First-principles data

Task: estimate the LAK on r²SCAN geometries result for an O atom (bonded to 3 Ga; 3.21 Å from the defect) at interstitial H (charge +1; as a hydroxyl; nearest metals Ga at 2.4 Å, Ga at 2.4 Å, Ga at 2.7 Å, Ga at 2.8 Å and Ga at 3.0 Å) in amorphous In-Ga-O with In:Ga = 1:2 (remark: such values missed their lab check; a learned potential made the glass; includes a lasting rearrangement of the glass).
Answer: quadrupole coupling C_Q of ¹⁷O 3.60 MHz

Task: estimate the r2SCAN meta-GGA result for an O atom (bonded to 1 In and 2 Ga; 2.84 Å from the defect) at an O vacancy holding one H (charge +1; as H on metal; the missing O was bonded to 1 Ga and 2 Zn; nearest metals Ga at 1.8 Å, Zn at 1.9 Å, Zn at 2.3 Å, Zn at 2.6 Å and Ga at 3.3 Å) in amorphous In-Ga-Zn oxide (In:Ga:Zn = 1:3:6) (remark: such values missed their lab check; a learned potential made the glass).
Answer: quadrupole coupling C_Q of ¹⁷O 5.13 MHz and field-gradient asymmetry η 0.21

Q: What does LAK on r²SCAN geometries give for an O atom (bonded to 2 In and 2 Zn; 2.91 Å from the defect) at interstitial H (charge -1; as H on metal; nearest metals Zn at 1.7 Å, Zn at 1.7 Å, Ga at 2.8 Å, Zn at 3.0 Å and In at 3.1 Å) in amorphous indium gallium zinc oxide with an atomic ratio of In:Ga:Zn = 5:1:6 (remark: such values missed their lab check; a learned potential made the glass; usually not the lowest form at this charge)?
A: The quadrupole coupling C_Q of ¹⁷O is 1.99 MHz.

Task: estimate the r2SCAN meta-GGA result for an O atom (bonded to 1 In and 2 Ga; 1.71 Å from the defect) at interstitial H (charge -1; as a hydroxyl; nearest metals Ga at 2.3 Å, Ga at 2.5 Å, In at 2.7 Å, In at 2.9 Å and Ga at 2.9 Å) in amorphous phase of InGaZnO4 (3 K/ps quench) (remark: such values missed their lab check; a learned potential made the glass; it may ionize in a larger cell; metals trap two of the electrons, and in HSE06 such forms are almost never as stable as charge +1; includes a lasting rearrangement of the glass).
Answer: quadrupole coupling C_Q of ¹⁷O 4.90 MHz and field-gradient asymmetry η 0.75

Task: estimate the HSE06 on r²SCAN geometries result for an O atom (neighbours In at 2.12 Å (which has 6 O), In at 2.17 Å (5 O), In at 2.26 Å (6 O), In at 2.27 Å (5 O); 2.76 Å from the defect) at an O vacancy (charge +2; the missing O was bonded to 2 In and 1 Ga; nearest metals In at 2.4 Å, In at 2.5 Å, Ga at 3.0 Å, In at 3.2 Å and Ga at 3.4 Å) in amorphous In-Ga oxide (In:Ga = 3:1) (remark: such values missed their lab check; a learned potential made the glass).
Answer: quadrupole coupling C_Q of ¹⁷O 2.59 MHz and field-gradient asymmetry η 0.67

Task: estimate the r2SCAN meta-GGA result for an O atom (bonded to 2 In and 1 Ga at 1.97 to 2.21 Å) in amorphous In-Ga-Zn oxide (In:Ga:Zn = 2:2:1) (defect-free, quenched sample 5) (remark: such values missed their lab check; a learned potential made the glass).
Answer: quadrupole coupling C_Q of ¹⁷O 1.36 MHz and field-gradient asymmetry η 0.60

Task: estimate the HSE06 on r²SCAN geometries result for an O atom (bonded to 3 In; 3.55 Å from the defect) at an O vacancy (charge 0; the missing O was bonded to 3 In and 1 Zn; nearest metals In at 1.9 Å, In at 2.0 Å, In at 2.4 Å, Zn at 2.7 Å and Ga at 3.6 Å) in amorphous indium gallium zinc oxide with an atomic ratio of In:Ga:Zn = 4:1:1 (remark: such values missed their lab check; a learned potential made the glass; it may ionize in a larger cell; the sign means little, as η is near 1).
Answer: quadrupole coupling C_Q of ¹⁷O 5.14 MHz

Task: estimate the LAK on r²SCAN geometries result for an O atom (bonded to 1 Ga and 3 Zn; 3.43 Å from the defect) at an O vacancy (charge 0; the missing O was bonded to 1 In, 1 Ga and 2 Zn; nearest metals Ga at 1.7 Å, Zn at 1.7 Å, In at 1.8 Å, Zn at 2.3 Å and In at 3.4 Å) in amorphous indium gallium zinc oxide with an atomic ratio of In:Ga:Zn = 1:1:2 (remark: such values missed their lab check; a learned potential made the glass; the sign means little, as η is near 1).
Answer: quadrupole coupling C_Q of ¹⁷O 1.57 MHz

Task: estimate the HSE06 on r²SCAN geometries result for an O atom (bonded to 2 In and 2 Zn; 2.74 Å from the defect) at an O vacancy holding two H (charge 0; as two H on metals; the missing O was bonded to 1 In and 2 Zn; nearest metals Zn at 2.2 Å, In at 2.2 Å, Zn at 2.4 Å, In at 2.9 Å and Zn at 3.2 Å) in amorphous indium gallium zinc oxide with an atomic ratio of In:Ga:Zn = 2:1:3 (remark: such values missed their lab check; a learned potential made the glass).
Answer: quadrupole coupling C_Q of ¹⁷O 3.12 MHz

Task: estimate the HSE06 on r²SCAN geometries result for an O atom (bonded to 4 Zn; 3.57 Å from the defect) at interstitial H (charge -1; as a hydroxyl; nearest metals Zn at 2.2 Å, Zn at 2.3 Å, Zn at 2.4 Å, Zn at 2.6 Å and In at 2.8 Å) in amorphous In-Zn-O with In:Zn = 1:3 (remark: such values missed their lab check; a learned potential made the glass; it may ionize in a larger cell; metals trap two of the electrons, and in HSE06 such forms are almost never as stable as charge +1).
Answer: quadrupole coupling C_Q of ¹⁷O 2.43 MHz

Q: What does r2SCAN meta-GGA give for an O atom (bonded to 3 In and 1 Zn; 3.07 Å from the defect) at an O vacancy (charge +2; the missing O was bonded to 3 In and 1 Zn; nearest metals Zn at 2.3 Å, In at 2.3 Å, In at 2.4 Å, In at 2.7 Å and Zn at 3.1 Å) in amorphous In-Ga-Zn oxide (In:Ga:Zn = 10:1:1) (remark: such values missed their lab check; a learned potential made the glass)?
A: The quadrupole coupling C_Q of ¹⁷O is 1.36 MHz and the field-gradient asymmetry η is 0.47.

Task: estimate the LAK on r²SCAN geometries result for an O atom (bonded to 2 In and 1 Zn; 2.61 Å from the defect) at an O vacancy holding one H (charge -1; as H on metal; the missing O was bonded to 3 In and 1 Zn; nearest metals Zn at 1.8 Å, In at 1.8 Å, In at 2.2 Å, Zn at 2.9 Å and In at 3.2 Å) in amorphous In-Zn-O with In:Zn = 2:1 (remark: such values missed their lab check; a learned potential made the glass; it may ionize in a larger cell; metals trap two of the electrons, and in HSE06 such forms are almost never as stable as charge +1).
Answer: quadrupole coupling C_Q of ¹⁷O 3.36 MHz